## amorphous-phase InGaZnO4, O atom (bonded to 2 In and 1 Ga; 3.13 Å from the defect) at an O vacancy holding one H (charge -1; as H on metal; the missing O was bonded to 2 In and 1 Zn; nearest metals In at 1.9 Å, Zn at 2.2 Å, In at 2.2 Å, Ga at 3.3 Å and Ga at 3.6 Å)
HSE06 on r2SCAN geometries results
remark: such values missed their lab check; a learned potential made the glass; it may ionize in a larger cell; metals trap two of the electrons, and in HSE06 such forms are almost never as stable as charge +1; includes a lasting rearrangement of the glass
¹⁷O QCC (C_Q): 4.35 MHz